Relaxed structures from a DFT study of B at the Σ5 (001) twist grain boundary in bcc W

They can include metastable forms and reference structures, such as a clean host or a free molecule. Learned potentials proposed many of the starting structures, and made any amorphous part.

A periodic cell (1 B and 164 W atoms), relaxed in r2SCAN with the first 22 atoms held:
165
Lattice="10.0212 0 0 0 10.0212 0 -1.0159 -0.998 26.5271" pbc="T T T"
W 3.924 2.61 0.395
W 0.101 4.39 0.409
W 8.935 7.621 0.395
W 5.112 9.401 0.409
W 9.522 1.002 0.873
W 6.596 2.073 0.872
W 7.433 4.943 0.87
W 4.511 6.012 0.873
W 1.586 7.083 0.872
W 2.423 9.953 0.87
W 2.142 -0.534 24.976
W 4.859 0.544 24.971
W 7.153 4.476 24.976
W -0.151 5.555 24.971
W 7.72 1.461 25.263
W 4.296 3.554 25.27
W 2.71 6.471 25.263
W -0.715 8.565 25.27
W 0.426 1.285 25.908
W 1.564 3.733 25.905
W 5.436 6.295 25.908
W 6.575 8.744 25.905
W 7.5 -0.019 2.287
W 1.509 2.087 2.276
W 2.489 4.989 2.286
W 6.519 7.099 2.275
W 4.505 1.033 2.43
W 8.541 3.043 2.359
W 5.479 4.027 2.362
W 9.516 6.043 2.432
W 3.53 8.053 2.358
W 0.468 9.038 2.36
W 2.473 0.064 3.934
W 9.512 1.06 3.928
W 6.522 2.058 3.942
W 3.493 3.059 3.885
W 0.494 4.063 3.881
W 7.484 5.072 3.937
W 4.501 6.071 3.923
W 1.51 7.067 3.941
W 8.503 8.069 3.882
W 5.505 9.075 3.879
W 7.504 0.075 5.484
W 4.492 1.087 5.519
W 1.482 2.093 5.492
W 8.501 3.088 5.498
W 5.491 4.09 5.5
W 2.491 5.085 5.481
W 9.502 6.093 5.521
W 6.497 7.102 5.49
W 3.491 8.1 5.491
W 0.48 9.101 5.496
W 0.478 4.11 7.05
W 5.493 9.126 7.042
W 2.479 0.116 7.081
W 9.5 1.106 7.076
W 6.49 2.11 7.083
W 3.486 3.114 7.064
W 7.494 5.12 7.087
W 4.492 6.115 7.057
W 1.478 7.117 7.078
W 8.5 8.122 7.059
W 7.507 0.127 8.645
W 8.461 3.128 8.646
W 2.482 5.127 8.641
W 3.447 8.159 8.613
W 0.48 9.145 8.641
W 4.481 1.146 8.667
W 1.479 2.135 8.677
W 5.499 4.133 8.653
W 9.486 6.136 8.674
W 6.509 7.148 8.66
W 4.503 6.208 10.107
W 5.494 9.153 10.124
W 9.514 1.168 10.209
W 0.468 4.122 10.152
W 1.406 7.117 10.247
W 8.485 8.158 10.245
W 2.518 0.254 10.273
W 6.414 2.125 10.278
W 3.464 3.162 10.262
W 7.525 5.231 10.293
W 3.336 8.191 11.634
W 8.367 3.107 11.718
W 5.505 4.323 11.717
W 0.527 9.244 11.69
W 7.595 0.205 11.764
W 2.592 5.211 11.801
W 1.171 2.403 12.149
W 6.282 7.401 12.051
B 4.35 6.394 12.404
W 5.023 0.294 12.464
W 0.023 5.347 12.466
W 3.746 2.634 13.01
W 8.78 7.689 13.037
W 2.488 0.276 13.327
W 7.54 5.303 13.333
W 6.377 2.451 13.72
W 1.313 7.487 13.788
W -0.162 0.369 13.992
W 4.183 8.134 14.115
W 9.187 3.3 14.188
W 1.975 4.354 14.194
W 4.948 5.281 14.151
W 6.965 9.368 14.165
W 4.953 0.406 15.516
W 1.111 2.265 15.581
W -0.03 5.453 15.559
W 6.143 7.275 15.607
W 9.075 8.393 15.649
W 8.023 1.359 15.678
W 4.037 3.311 15.683
W 7.048 4.305 15.731
W 3.017 6.344 15.702
W 2.017 9.31 15.694
W 7.012 -0.632 17.21
W 0.016 0.369 17.208
W 3.033 1.352 17.21
W 6.031 2.348 17.195
W 9.072 3.377 17.227
W 2.005 4.369 17.23
W 5.038 5.364 17.24
W 8.055 6.385 17.222
W 1.02 7.375 17.196
W 4.062 8.379 17.202
W 2.028 -0.618 18.799
W 5.026 0.385 18.777
W 8.035 1.391 18.796
W 1.026 2.388 18.784
W 4.029 3.387 18.8
W 7.043 4.395 18.811
W 0.02 5.404 18.787
W 3.028 6.401 18.802
W 6.037 7.403 18.787
W 9.038 8.411 18.794
W 6.028 2.41 20.349
W 7.026 -0.586 20.357
W 0.016 0.409 20.355
W 3.017 1.415 20.375
W 9.041 3.42 20.379
W 2.017 4.424 20.361
W 5.029 5.419 20.362
W 8.029 6.431 20.378
W 1.018 7.425 20.351
W 4.029 8.429 20.372
W 2.052 -0.562 21.946
W 4.996 0.427 21.942
W 8.027 1.455 21.945
W 1.007 2.441 21.937
W 4.018 3.433 21.942
W 7.063 4.449 21.949
W -0.014 5.438 21.945
W 3.016 6.466 21.948
W 6.019 7.453 21.938
W 9.029 8.446 21.941
W 6.015 2.47 23.446
W 1.004 7.482 23.448
W 7.056 -0.491 23.461
W -0.024 0.414 23.454
W 2.046 4.519 23.461
W 4.987 5.423 23.456
W 2.901 1.582 23.602
W -0.896 3.362 23.619
W 7.911 6.595 23.604
W 4.113 8.374 23.617

A periodic cell (1 B and 163 W atoms), relaxed in r2SCAN with the first 22 atoms held:
164
Lattice="10.0212 0 0 0 10.0212 0 -1.0159 -0.998 26.5271" pbc="T T T"
W 3.924 2.61 0.395
W 0.101 4.39 0.409
W 8.935 7.621 0.395
W 5.112 9.401 0.409
W 9.522 1.002 0.873
W 6.596 2.073 0.872
W 7.433 4.943 0.87
W 4.511 6.012 0.873
W 1.586 7.083 0.872
W 2.423 9.953 0.87
W 2.142 -0.534 24.976
W 4.859 0.544 24.971
W 7.153 4.476 24.976
W -0.151 5.555 24.971
W 7.72 1.461 25.263
W 4.296 3.554 25.27
W 2.71 6.471 25.263
W -0.715 8.565 25.27
W 0.426 1.285 25.908
W 1.564 3.733 25.905
W 5.436 6.295 25.908
W 6.575 8.744 25.905
W 7.511 -0.048 2.292
W 1.521 2.058 2.291
W 2.502 4.965 2.295
W 6.532 7.069 2.293
W 4.516 1.006 2.442
W 8.552 3.019 2.369
W 5.491 4.005 2.373
W 9.527 6.017 2.443
W 3.541 8.031 2.369
W 0.48 9.014 2.373
W 9.533 1.013 3.942
W 3.514 3.013 3.902
W 0.516 4.019 3.894
W 4.522 6.024 3.942
W 8.525 8.023 3.904
W 5.526 9.028 3.895
W 2.497 0.011 3.954
W 6.543 2.007 3.953
W 7.508 5.023 3.954
W 1.532 7.018 3.955
W 7.533 0.004 5.501
W 4.522 1.015 5.542
W 1.514 2.023 5.512
W 8.532 3.018 5.515
W 5.523 4.025 5.52
W 2.524 5.016 5.508
W 9.534 6.024 5.549
W 6.526 7.033 5.519
W 3.522 8.028 5.517
W 0.51 9.031 5.521
W 2.519 0.022 7.113
W 9.543 1.014 7.097
W 6.532 2.021 7.094
W 3.526 3.022 7.096
W 0.519 4.027 7.074
W 7.53 5.034 7.115
W 4.531 6.031 7.099
W 1.519 7.032 7.106
W 8.538 8.023 7.104
W 5.532 9.035 7.072
W 7.556 0.013 8.657
W 4.522 1.022 8.709
W 1.523 2.028 8.699
W 8.52 3.03 8.659
W 5.529 4.026 8.676
W 2.548 5.029 8.676
W 9.54 6.027 8.733
W 6.541 7.034 8.723
W 3.511 8.038 8.667
W 0.518 9.035 8.677
W 9.584 1.031 10.249
W 6.511 2.01 10.221
W 0.523 4.019 10.181
W 4.573 6.056 10.249
W 5.526 9.06 10.173
W 2.544 0.097 10.31
W 3.506 2.967 10.318
W 7.562 5.059 10.329
W 1.499 7.03 10.263
W 8.532 7.995 10.33
W 7.615 0.077 11.735
W 8.445 2.914 11.742
W 5.491 3.963 11.732
W 2.662 5.085 11.749
W 3.438 8.02 11.746
W 0.575 9.093 11.753
W 1.252 2.463 12.18
W -0.109 5.617 12.197
W 4.95 0.712 12.252
W 6.087 7.513 12.272
B 3.611 3.167 12.947
W 7.403 5.291 13.206
W 8.622 7.73 13.184
W 2.556 0.478 13.262
W 4.613 5.477 13.73
W 1.338 7.546 13.809
W -0.239 0.448 13.876
W 6.027 2.607 13.97
W 6.875 -0.474 14.147
W 9.115 3.486 14.14
W 1.903 4.425 14.118
W 4.133 8.501 14.173
W -0.103 5.59 15.504
W 6.096 7.386 15.52
W 4.932 0.561 15.582
W 7.976 1.502 15.631
W 1.014 2.397 15.563
W 3.966 3.471 15.556
W 1.96 -0.55 15.655
W 6.942 4.464 15.659
W 2.978 6.481 15.66
W 9.034 8.547 15.66
W 4.966 5.487 17.15
W 6.969 -0.515 17.188
W -0.03 0.491 17.184
W 2.976 1.488 17.168
W 5.974 2.489 17.185
W 9.011 3.498 17.186
W 1.951 4.484 17.17
W 7.999 6.502 17.185
W 0.984 7.49 17.17
W 4.009 8.5 17.198
W -0.026 5.497 18.749
W 1.985 -0.52 18.777
W 4.981 0.486 18.763
W 7.988 1.494 18.767
W 0.977 2.488 18.762
W 3.975 3.491 18.753
W 6.989 4.495 18.771
W 2.983 6.496 18.77
W 5.993 7.498 18.754
W 8.998 8.506 18.775
W 6.99 -0.509 20.334
W -0.019 0.488 20.337
W 5.992 2.495 20.335
W 1.98 4.502 20.334
W 4.991 5.497 20.324
W 0.985 7.503 20.331
W 2.983 1.495 20.35
W 9.004 3.499 20.353
W 7.993 6.507 20.353
W 3.995 8.506 20.357
W 2.019 -0.503 21.932
W 4.965 0.488 21.928
W 7.999 1.509 21.926
W 0.983 2.498 21.924
W 3.99 3.49 21.924
W 7.028 4.508 21.931
W -0.046 5.5 21.924
W 2.988 6.518 21.927
W 5.994 7.505 21.919
W 9.002 8.502 21.93
W 7.033 -0.455 23.447
W 6 2.505 23.439
W 2.024 4.555 23.449
W 4.964 5.459 23.447
W 0.989 7.514 23.436
W -0.046 0.45 23.451
W 2.889 1.61 23.595
W 9.108 3.398 23.596
W 7.898 6.621 23.597
W 4.099 8.407 23.599

A periodic cell (164 W atoms), relaxed in r2SCAN with the first 22 atoms held:
164
Lattice="10.0212 0 0 0 10.0212 0 -1.0159 -0.998 26.5271" pbc="T T T"
W 3.924 2.61 0.395
W 0.101 4.39 0.409
W 8.935 7.621 0.395
W 5.112 9.401 0.409
W 9.522 1.002 0.873
W 6.596 2.073 0.872
W 7.433 4.943 0.87
W 4.511 6.012 0.873
W 1.586 7.083 0.872
W 2.423 9.953 0.87
W 2.142 -0.534 24.976
W 4.859 0.544 24.971
W 7.153 4.476 24.976
W -0.151 5.555 24.971
W 7.72 1.461 25.263
W 4.296 3.554 25.27
W 2.71 6.471 25.263
W -0.715 8.565 25.27
W 0.426 1.285 25.908
W 1.564 3.733 25.905
W 5.436 6.295 25.908
W 6.575 8.744 25.905
W 7.506 -0.053 2.287
W 1.516 2.053 2.289
W 2.496 4.958 2.287
W 6.526 7.064 2.289
W 4.51 1.001 2.439
W 8.546 3.014 2.365
W 5.486 3.999 2.368
W 9.52 6.012 2.439
W 3.536 8.025 2.365
W 0.475 9.009 2.368
W 2.487 0.002 3.948
W 9.523 1.003 3.936
W 6.533 1.998 3.947
W 3.505 3.003 3.896
W 0.507 4.01 3.886
W 7.498 5.013 3.948
W 4.512 6.014 3.936
W 1.522 7.008 3.947
W 8.516 8.014 3.896
W 5.518 9.021 3.886
W 7.521 -0.008 5.494
W 4.509 1.002 5.538
W 1.502 2.011 5.507
W 8.52 3.006 5.506
W 5.509 4.01 5.511
W 2.51 5.003 5.494
W 9.52 6.013 5.538
W 6.513 7.021 5.507
W 3.509 8.017 5.506
W 0.498 9.021 5.511
W 2.502 0.007 7.103
W 9.524 1 7.086
W 6.513 2.004 7.091
W 3.509 2.999 7.09
W 0.503 4.008 7.059
W 7.512 5.018 7.103
W 4.513 6.011 7.086
W 1.503 7.014 7.091
W 8.52 8.01 7.09
W 5.513 9.019 7.059
W 7.536 -0.003 8.649
W 8.5 3.012 8.65
W 2.525 5.008 8.649
W 3.49 8.023 8.65
W 4.505 1 8.711
W 1.507 2.006 8.7
W 5.51 4.007 8.661
W 9.515 6.011 8.711
W 6.517 7.017 8.701
W 0.5 9.018 8.661
W 9.547 1.012 10.23
W 6.486 1.995 10.233
W 0.502 4.009 10.158
W 4.536 6.023 10.23
W 1.476 7.006 10.233
W 5.513 9.02 10.158
W 2.516 0.052 10.309
W 3.495 2.956 10.308
W 7.526 5.063 10.31
W 8.506 7.967 10.308
W 7.599 0.065 11.727
W 8.438 2.939 11.724
W 5.51 4.007 11.723
W 2.589 5.076 11.727
W 3.427 7.95 11.725
W 0.5 9.018 11.723
W 4.909 0.62 12.19
W 1.082 2.41 12.212
W -0.103 5.632 12.188
W 6.094 7.419 12.21
W 2.429 0.279 13.217
W 3.569 2.728 13.217
W 7.439 5.29 13.216
W 8.581 7.737 13.216
W -0.3 0.457 13.853
W 6.293 2.553 13.861
W 4.709 5.469 13.852
W 1.284 7.564 13.86
W 6.861 -0.461 14.15
W 9.155 3.47 14.156
W 1.85 4.551 14.15
W 4.146 8.48 14.156
W 4.9 0.614 15.524
W 1.1 2.398 15.523
W -0.111 5.625 15.523
W 6.111 7.408 15.523
W 1.965 -0.546 15.672
W 8.009 1.505 15.683
W 4.033 3.56 15.673
W 6.975 4.464 15.672
W 2.999 6.516 15.683
W 9.044 8.57 15.673
W 6.975 -0.503 17.188
W -0.006 0.514 17.19
W 3 1.507 17.198
W 6.006 2.496 17.191
W 9.04 3.515 17.195
W 1.965 4.508 17.187
W 5.004 5.525 17.19
W 8.011 6.518 17.199
W 0.996 7.507 17.191
W 4.03 8.526 17.195
W 2.002 -0.502 18.784
W 4.997 0.505 18.762
W 8.008 1.507 18.784
W 0.998 2.506 18.763
W 3.999 3.513 18.783
W 7.013 4.509 18.784
W -0.014 5.516 18.762
W 2.998 6.518 18.784
W 6.008 7.516 18.764
W 9.01 8.524 18.783
W 7.002 -0.494 20.341
W -0.005 0.501 20.341
W 6.007 2.508 20.341
W 1.992 4.516 20.341
W 5.005 5.512 20.341
W 0.996 7.518 20.341
W 2.996 1.509 20.361
W 9.018 3.509 20.363
W 8.007 6.519 20.362
W 4.007 8.52 20.363
W 2.029 -0.493 21.938
W 4.974 0.499 21.93
W 8.009 1.518 21.933
W 0.994 2.507 21.927
W 4 3.5 21.935
W 7.04 4.518 21.938
W -0.036 5.51 21.93
W 2.998 6.529 21.933
W 6.004 7.518 21.927
W 9.011 8.511 21.935
W 6.006 2.509 23.441
W 0.996 7.52 23.442
W 7.039 -0.449 23.451
W -0.04 0.455 23.452
W 2.029 4.561 23.451
W 4.971 5.466 23.452
W 2.894 1.617 23.602
W 9.115 3.401 23.602
W 7.904 6.627 23.602
W 4.104 8.412 23.602

A slab (163 W atoms), relaxed in r2SCAN with the first 22 atoms held:
163
Lattice="10.0212 0 0 0 10.0212 0 0 0 38.53" pbc="T T F"
W 4.867 0.544 17.284
W 7.151 4.48 17.288
W 9.877 5.554 17.284
W 2.14 9.491 17.288
W 7.722 1.467 17.585
W 4.299 3.555 17.586
W 2.711 6.477 17.585
W 9.309 8.565 17.586
W 0.421 1.288 18.231
W 1.569 3.736 18.226
W 5.432 6.299 18.231
W 6.58 8.747 18.226
W 2.916 1.595 19.221
W 9.099 3.406 19.24
W 7.926 6.605 19.221
W 4.088 8.417 19.24
W 8.507 0.003 19.715
W 5.576 1.075 19.713
W 6.417 3.941 19.711
W 3.496 5.013 19.715
W 0.565 6.086 19.713
W 1.407 8.952 19.711
W 9.976 0.459 6.527
W 6.154 2.667 6.49
W 9.011 3.4 6.52
W 2.021 4.637 6.513
W 4.861 5.361 6.486
W 1.05 7.566 6.526
W 4.159 8.4 6.503
W 6.867 9.647 6.502
W 5 0.514 7.913
W 8.014 1.498 7.928
W 1.001 2.498 7.889
W 3.993 3.494 7.935
W 7.032 4.533 7.932
W 0.003 5.529 7.891
W 3.009 6.529 7.931
W 6.024 7.512 7.914
W 9.011 8.525 7.887
W 2.014 9.523 7.884
W 0.002 0.488 9.512
W 2.996 1.507 9.502
W 6.016 2.524 9.516
W 9.034 3.507 9.516
W 1.986 4.521 9.509
W 5.01 5.5 9.516
W 8.029 6.522 9.501
W 1.001 7.536 9.513
W 4.024 8.525 9.523
W 6.997 9.524 9.516
W 5.001 0.505 11.089
W 8.014 1.51 11.088
W 1.007 2.507 11.088
W 4.006 3.504 11.094
W 7.019 4.522 11.094
W 10.011 5.518 11.087
W 3.003 6.52 11.089
W 6.017 7.521 11.091
W 9.018 8.518 11.085
W 2.007 9.529 11.084
W 0.002 0.502 12.659
W 3 1.51 12.679
W 6.009 2.51 12.66
W 9.021 3.512 12.68
W 2.001 4.519 12.659
W 5.013 5.513 12.66
W 8.013 6.522 12.68
W 0.998 7.521 12.659
W 4.011 8.523 12.682
W 7.01 9.529 12.661
W 4.98 0.501 14.245
W 8.015 1.521 14.246
W 0.998 2.509 14.241
W 4.005 3.503 14.246
W 7.044 4.52 14.247
W 9.992 5.512 14.245
W 3.004 6.532 14.246
W 6.01 7.52 14.241
W 9.017 8.514 14.244
W 2.032 9.531 14.245
W 9.985 0.459 15.768
W 6.009 2.511 15.754
W 2.032 4.562 15.767
W 4.974 5.469 15.768
W 0.999 7.522 15.754
W 7.043 9.573 15.767
W 2.9 1.616 15.91
W 9.118 3.403 15.914
W 7.911 6.628 15.912
W 4.108 8.412 15.915
W 0.501 1.059 21.129
W 1.479 3.96 21.132
W 5.511 6.067 21.128
W 6.489 8.972 21.132
W 7.532 2.016 21.209
W 4.467 3 21.211
W 2.521 7.028 21.208
W 9.478 8.012 21.209
W 3.493 0.004 21.284
W 8.505 5.013 21.282
W 2.487 2.005 22.743
W 9.511 3.01 22.738
W 7.496 7.017 22.736
W 4.5 8.022 22.74
W 8.505 0.003 22.781
W 5.517 1.002 22.791
W 6.481 4.014 22.79
W 3.495 5.012 22.779
W 0.507 6.013 22.791
W 1.471 9.026 22.787
W 0.486 1.012 24.34
W 1.49 4.005 24.339
W 5.497 6.023 24.343
W 6.502 9.016 24.342
W 3.495 0.003 24.375
W 7.503 2.005 24.355
W 4.492 3.011 24.358
W 8.505 5.012 24.371
W 2.496 7.016 24.353
W 9.503 8.022 24.355
W 8.502 0.001 25.941
W 5.503 1.004 25.945
W 2.491 2.01 25.939
W 9.508 3.007 25.926
W 6.494 4.012 25.94
W 3.488 5.014 25.939
W 0.492 6.009 25.94
W 7.499 7.02 25.914
W 4.499 8.02 25.931
W 1.493 9.02 25.933
W 3.502 0.009 27.517
W 0.484 1.016 27.497
W 7.494 1.999 27.5
W 4.486 3.003 27.514
W 1.498 4.01 27.486
W 8.519 5.006 27.505
W 5.484 6.02 27.51
W 2.494 7.008 27.498
W 9.502 8.023 27.51
W 6.497 9.03 27.499
W 9.519 3.01 29.11
W 6.503 4.01 29.075
W 3.477 4.999 29.148
W 0.502 6.014 29.122
W 7.489 7.019 29.056
W 4.489 8.029 29.129
W 1.494 9.025 29.064
W 8.503 10.011 29.14
W 5.51 1.006 29.154
W 2.483 2.016 29.161
W 1.391 4 30.514
W 3.407 0.008 30.613
W 0.531 0.861 30.598
W 7.493 2.129 30.594
W 4.62 3.04 30.62
W 2.482 7.141 30.595
W 6.548 8.911 30.601
W 8.444 5.058 30.651
W 5.547 5.981 30.662
W 9.529 8.006 30.692
W 6.523 4.033 32.037
W 7.532 7.005 32.023
W 1.486 9.014 32.03

A slab (1 B and 163 W atoms), relaxed in r2SCAN with the first 22 atoms held:
164
Lattice="10.0212 0 0 0 10.0212 0 0 0 38.53" pbc="T T F"
W 4.867 0.544 17.284
W 7.151 4.48 17.288
W 9.877 5.554 17.284
W 2.14 9.491 17.288
W 7.722 1.467 17.585
W 4.299 3.555 17.586
W 2.711 6.477 17.585
W 9.309 8.565 17.586
W 0.421 1.288 18.231
W 1.569 3.736 18.226
W 5.432 6.299 18.231
W 6.58 8.746 18.226
W 2.915 1.595 19.221
W 9.099 3.406 19.24
W 7.926 6.605 19.221
W 4.088 8.417 19.24
W 8.507 0.003 19.715
W 5.576 1.075 19.713
W 6.417 3.941 19.711
W 3.496 5.013 19.715
W 0.565 6.086 19.713
W 1.407 8.952 19.711
W 9.975 0.457 6.527
W 6.155 2.666 6.49
W 9.011 3.4 6.521
W 2.021 4.636 6.514
W 4.861 5.362 6.487
W 1.051 7.568 6.526
W 4.159 8.4 6.503
W 6.867 9.648 6.502
W 5 0.514 7.913
W 8.014 1.498 7.929
W 1.002 2.498 7.889
W 3.993 3.494 7.935
W 7.032 4.533 7.932
W 0.003 5.529 7.891
W 3.009 6.529 7.931
W 6.024 7.512 7.914
W 9.011 8.525 7.887
W 2.014 9.524 7.885
W 0.002 0.488 9.513
W 2.996 1.507 9.502
W 6.016 2.524 9.516
W 9.034 3.507 9.516
W 1.986 4.521 9.509
W 5.01 5.5 9.516
W 8.029 6.522 9.502
W 1.001 7.536 9.513
W 4.024 8.526 9.523
W 6.997 9.524 9.516
W 5.001 0.505 11.09
W 8.014 1.51 11.088
W 1.007 2.508 11.088
W 4.006 3.504 11.094
W 7.019 4.522 11.094
W 10.011 5.518 11.087
W 3.003 6.52 11.089
W 6.017 7.521 11.091
W 9.018 8.518 11.085
W 2.007 9.529 11.085
W 0.003 0.503 12.659
W 3 1.51 12.68
W 6.009 2.51 12.66
W 9.021 3.512 12.68
W 2.001 4.519 12.659
W 5.013 5.513 12.66
W 8.013 6.523 12.68
W 0.998 7.521 12.659
W 4.011 8.523 12.682
W 7.011 9.529 12.661
W 4.981 0.501 14.245
W 8.015 1.521 14.246
W 0.999 2.509 14.241
W 4.006 3.503 14.246
W 7.044 4.52 14.247
W 9.992 5.513 14.245
W 3.004 6.532 14.246
W 6.01 7.52 14.242
W 9.017 8.514 14.245
W 2.032 9.531 14.245
W 9.985 0.459 15.768
W 6.009 2.512 15.754
W 2.032 4.562 15.767
W 4.974 5.469 15.768
W 0.999 7.522 15.754
W 7.043 9.574 15.767
W 2.9 1.616 15.91
W 9.118 3.403 15.914
W 7.911 6.628 15.911
W 4.107 8.413 15.915
W 0.5 1.058 21.128
W 1.477 3.963 21.132
W 5.511 6.069 21.128
W 6.489 8.973 21.133
W 7.531 2.017 21.21
W 4.467 3.001 21.21
W 2.521 7.028 21.21
W 9.477 8.012 21.211
W 3.493 0.004 21.283
W 8.504 5.015 21.283
W 2.485 2.007 22.736
W 9.51 3.012 22.739
W 7.496 7.018 22.74
W 4.5 8.022 22.738
W 8.504 0.003 22.78
W 5.516 1.004 22.791
W 6.48 4.016 22.789
W 3.494 5.013 22.779
W 0.505 6.015 22.79
W 1.469 9.027 22.787
W 0.483 1.014 24.34
W 1.491 4.008 24.341
W 5.496 6.025 24.343
W 6.501 9.018 24.344
W 3.494 0.003 24.373
W 7.504 2.007 24.356
W 4.493 3.013 24.357
W 8.504 5.014 24.375
W 2.494 7.018 24.356
W 9.502 8.023 24.36
W 8.5 0.005 25.94
W 5.505 1.003 25.943
W 2.488 2.01 25.913
W 9.504 3.011 25.928
W 6.497 4.015 25.938
W 3.489 5.018 25.938
W 0.491 6.014 25.942
W 7.498 7.02 25.924
W 4.497 8.018 25.93
W 1.489 9.021 25.933
W 0.463 1.011 27.496
W 7.497 2.006 27.503
W 4.499 3.012 27.515
W 1.489 4.026 27.493
W 8.517 5.009 27.518
W 5.481 6.022 27.51
W 2.488 7.012 27.507
W 9.503 8.022 27.527
W 6.504 9.028 27.502
W 3.513 10.009 27.507
W 2.483 1.994 29.012
W 9.51 3.015 29.123
W 6.504 4.013 29.081
W 3.475 4.995 29.144
W 0.501 6.029 29.139
W 7.488 7.015 29.075
W 4.497 8.021 29.119
W 1.496 9.04 29.071
W 8.493 10.016 29.14
W 5.506 1.021 29.151
W 0.571 0.962 30.647
W 7.463 2.126 30.596
W 1.513 3.842 30.579
W 2.446 7.178 30.601
W 6.528 8.903 30.598
W 3.441 0.064 30.654
W 4.459 2.973 30.688
W 8.455 5.068 30.663
W 5.533 5.949 30.661
W 9.531 8.031 30.719
B 2.507 2.011 31.345
W 6.485 4.031 32.023
W 7.53 7 32.026
W 1.481 9.071 32.04

A slab (1 B and 164 W atoms), relaxed in r2SCAN with the first 22 atoms held:
165
Lattice="10.0212 0 0 0 10.0212 0 0 0 38.53" pbc="T T F"
W 4.867 0.544 17.284
W 7.151 4.48 17.288
W 9.877 5.554 17.284
W 2.14 9.491 17.288
W 7.722 1.467 17.585
W 4.299 3.555 17.586
W 2.711 6.477 17.585
W 9.309 8.565 17.586
W 0.421 1.288 18.231
W 1.569 3.736 18.226
W 5.432 6.299 18.231
W 6.58 8.746 18.226
W 2.915 1.595 19.221
W 9.099 3.406 19.24
W 7.926 6.605 19.221
W 4.088 8.417 19.24
W 8.507 0.003 19.715
W 5.576 1.075 19.713
W 6.417 3.941 19.711
W 3.496 5.013 19.715
W 0.565 6.086 19.713
W 1.407 8.952 19.711
B 3.012 6.518 5.708
W 9.954 0.388 6.512
W 6.088 2.624 6.514
W 9.145 3.44 6.514
W 1.948 4.692 6.451
W 4.837 5.458 6.451
W 1.185 7.581 6.453
W 4.074 8.344 6.453
W 6.897 9.598 6.512
W 5.007 0.527 7.902
W 8.019 1.506 7.889
W 1.012 2.485 7.901
W 3.987 3.515 7.907
W 7.042 4.521 7.899
W 0.007 5.54 7.906
W 6.013 7.494 7.906
W 8.999 8.517 7.901
W 2.031 9.522 7.904
W 3.009 6.517 8.031
W 10.018 0.493 9.508
W 3.009 1.509 9.506
W 6.022 2.52 9.508
W 9.031 3.505 9.511
W 1.979 4.502 9.518
W 5.028 5.488 9.518
W 8.02 6.52 9.504
W 0.991 7.546 9.518
W 4.035 8.535 9.524
W 7.005 9.532 9.506
W 5.004 0.507 11.089
W 8.016 1.508 11.077
W 1.007 2.506 11.09
W 4.011 3.502 11.088
W 7.022 4.52 11.088
W 10.011 5.515 11.088
W 3.005 6.519 11.101
W 6.021 7.52 11.089
W 9.017 8.515 11.089
W 2.007 9.532 11.088
W 0.003 0.502 12.659
W 3.002 1.51 12.681
W 6.011 2.508 12.658
W 9.022 3.511 12.679
W 2.002 4.517 12.661
W 5.016 5.512 12.661
W 8.013 6.521 12.68
W 0.999 7.521 12.661
W 4.013 8.523 12.683
W 7.013 9.528 12.659
W 4.982 0.501 14.246
W 8.016 1.52 14.243
W 1 2.508 14.243
W 4.008 3.503 14.245
W 7.045 4.52 14.247
W 9.993 5.511 14.245
W 6.01 7.52 14.242
W 9.018 8.513 14.246
W 2.033 9.531 14.246
W 3.005 6.531 14.251
W 9.985 0.459 15.768
W 6.01 2.51 15.753
W 2.033 4.562 15.768
W 4.975 5.468 15.769
W 0.999 7.522 15.755
W 7.045 9.573 15.767
W 2.902 1.616 15.91
W 9.117 3.402 15.914
W 7.912 6.627 15.91
W 4.109 8.412 15.917
W 0.501 1.059 21.128
W 1.478 3.963 21.133
W 5.511 6.069 21.128
W 6.489 8.973 21.132
W 7.531 2.018 21.209
W 4.467 3.002 21.21
W 2.521 7.029 21.209
W 9.477 8.012 21.21
W 3.494 0.005 21.283
W 8.504 5.015 21.283
W 2.486 2.007 22.739
W 9.511 3.012 22.738
W 7.496 7.018 22.739
W 4.5 8.023 22.738
W 8.505 0.003 22.78
W 5.516 1.005 22.791
W 6.48 4.017 22.788
W 3.494 5.014 22.78
W 0.506 6.016 22.791
W 1.47 9.028 22.788
W 0.485 1.015 24.342
W 1.491 4.008 24.343
W 5.495 6.026 24.342
W 6.502 9.019 24.343
W 3.494 0.005 24.374
W 7.505 2.008 24.356
W 4.492 3.014 24.358
W 8.505 5.015 24.374
W 2.494 7.018 24.356
W 9.502 8.025 24.358
W 8.5 0.008 25.937
W 5.503 1.004 25.941
W 2.487 2.01 25.922
W 9.507 3.011 25.927
W 6.499 4.014 25.934
W 3.489 5.018 25.937
W 0.492 6.015 25.941
W 7.498 7.021 25.922
W 4.497 8.022 25.927
W 1.488 9.025 25.934
W 0.47 1.016 27.503
W 7.496 2.008 27.499
W 4.494 3.011 27.52
W 1.496 4.02 27.499
W 8.518 5.009 27.513
W 5.481 6.027 27.503
W 2.485 7.019 27.499
W 9.504 8.022 27.52
W 6.506 9.03 27.499
W 3.508 10.02 27.513
W 8.489 -0.001 29.136
W 5.512 1.017 29.138
W 2.482 2.003 29.074
W 9.506 3.013 29.117
W 6.507 4.022 29.076
W 3.479 5.01 29.136
W 0.501 6.027 29.138
W 7.492 7.014 29.074
W 4.495 8.024 29.117
W 1.496 9.032 29.076
W 7.47 2.143 30.594
W 1.518 3.886 30.594
W 2.459 7.153 30.594
W 6.529 8.897 30.594
W 3.45 0.061 30.661
W 0.53 0.955 30.658
W 4.494 3.013 30.702
W 8.46 5.072 30.661
W 5.54 5.965 30.658
W 9.504 8.023 30.702
W 2.52 1.988 32.034
W 6.466 4.041 32.035
W 7.53 6.999 32.035
W 1.456 9.051 32.035
